First-principles data

crystal & space group & system & theory & remark & result \\
\hline
LaPtI & - & Te at the I position in a sheet, 1/8 substitution & HISS & doubtful & electron affinity 4.8 eV \\
HfSTe & #156 & atomically thin sheet, 3 monolayers & HSE06+D3(BJ) & - & electron affinity 4.5 eV \\
ZrTi$_2$N$_3$ & #164 & O at the N position (site 2 of 4), 1/24 substitution & r2SCAN+D3(BJ)-ATM & doubtful: it includes the strain energy of another functional's geometry & substitution energy -1.7 eV \\
YRu2GeSi & - & (100) film, about 8 Å thick & SOGGA & - & theoretical band gap 0.0 eV \\
SrAl$_2$S$_4$ & #66 & - & r²SCAN & - & theoretical band gap 4.4 eV \\
Hf4ZrSe10 & C2/m & sheet, 2 layers & HSE06+D3 & - & cleavage energy 0.3 J/m² \\
double perovskite La$_2$ZnTiO$_6$ & - & Se at the O position (site 3 of 3), 1/24 substitution & DFT-LDA & doubtful: it includes the strain energy of another functional's geometry & substitution energy 5.6 eV \\
ZrPt$_2$S$_6$ & #12 & - & r2SCAN+D3(BJ) & - & volume 20 Å³ per atom \\
(010) Ga$_3$P$_2$As surface & #9 & 17.5 Å thick film & r²SCAN & - & ionization potential 5.4 eV \\
(11$\bar{2}$0) LuBiO$_2$ surface & #166 & 6.8 Å thick film & HSEsol & doubtful: this k-mesh is coarse for a metal & ionization potential 2.9 eV \\
ilmenite-type ZnGeO$_3$ & - & Hf at the Zn position, 1/8 substitution & PET-OMAD-S (machine-learned potential) & - & substitution energy -2.7 eV \\
Mg3Zn2CdS3Se3 & Cm & - & PET-OMAD-S (machine-learned potential) & - & bulk modulus 56 GPa \\
TiWMoAl & #216 & - & r2SCAN+SOC & - & density of states within about 0.2 eV of the Fermi level 1.037 states/eV per atom; mean Fermi velocity 2.447 10⁵ m/s \\
TaNb$_2$Mo$_3$ & #65 & - & r²SCAN & - & volume 17 Å³ per atom \\
InBP2 & P3m1 & (11-20) surface, 5.4 Å film & r²SCAN & - & mean distance to the nearest neighbour 2.153 Å; distance between the film's outermost nuclei 4.798 Å; shortest distance between two atoms 1.926 Å \\
(11$\bar{2}$0) Mg$_2$Zn$_3$S$_4$Te surface & #160 & 3.9 Å thick film & HSE & - & theoretical smallest direct gap 3.541 eV \\
(010) double perovskite Ca$_2$FeOsO$_6$ surface & - & 8.3 Å thick film & GGA-PBEsol & doubtful & largest spin moment on one atom 3.293 μB \\
Al$_6$C$_3$N$_2$ & #166 & Nb at the Al position (next to 1 N), 1/24 substitution & mBEEF & doubtful: it includes the strain energy of another functional's geometry & substitution energy 2.2 eV \\
LaInZnTeSe$_2$ & #6 & - & TM & - & hole mass (harmonic mean over directions) 0.668 m_e \\
(010) AgCoF$_4$ surface & #65 & 14.5 Å thick film & r²SCAN & not the ground state & electron affinity 6.9 eV \\
Y$_6$Ge$_3$Se$_2$Te & #12 & neutral Y monovacancy (next to 3 Ge, 2 Se and 1 Te), 36-site supercell, all Δμ = 0 relative to the elemental phases & DFT-LDA & doubtful: it includes the strain energy of another functional's geometry & defect formation energy 4.9 eV \\
Mg$_2$NbIn & #123 & neutral In monovacancy, supercell size: 32 atoms & r²SCAN & - & density of states within about 0.4 eV of the Fermi level 0.444 states/eV per atom \\
(110) TiNb$_2$Ru$_3$ surface & #123 & 8.6 Å thick film & r2SCAN+SOC & - & work function 4.4 eV \\
Pb$_8$Sn$_2$S$_5$Se$_5$ & #2 & Ga at the Sn position, 1/4 substitution & GGA-PBEsol & doubtful & substitution energy 0.6 eV \\
Sn3Ge3Si & Cm & neutral Ge-on-Si antisite (site 1 of 2), 42-atom cell, from the pure elements & GGA-PBEsol & - & defect formation energy -0.2 eV \\
Mo2VSnS8 & P3m1 & In substituting for Mo (site 1 of 2), 1 in 6 & r2SCAN+rVV10 & - & density of states within about 0.4 eV of the Fermi level 0.246 states/eV per atom; spin polarisation near the Fermi level 6.61 %; largest spin moment on one atom 1.104 μB \\
ThSi2-type YSi2 & I41/amd & (110) surface, 8.3 Å film & GGA-PBEsol & - & density of states within about 0.2 eV of the Fermi level 0.442 states/eV per atom \\
InAl$_2$C & #194 & - & WC & - & density of states within about 0.4 eV of the Fermi level 0.174 states/eV per atom \\
(001) YFeF$_6$ surface & #225 & 8.2 Å thick film & HISS & - & theoretical band gap 6.1 eV \\
Zr2Sn & I4/mcm & neutral Zr vacancy, 24-atom cell & HSE03 & - & density of states within about 0.4 eV of the Fermi level 0.542 states/eV per atom \\
Ag7Cu3 & P4/mmm & (110) surface, 6.0 Å film & r2SCAN+rVV10 & doubtful: it includes the strain energy of another functional's geometry & surface energy 1.4 J/m² \\
(010) La$_5$NiTe$_2$ surface & #55 & 12.5 Å thick film & r²SCAN & - & mean distance to the nearest neighbour 2.962 Å; distance between the film's outermost nuclei 11.15 Å; shortest distance between two atoms 2.577 Å \\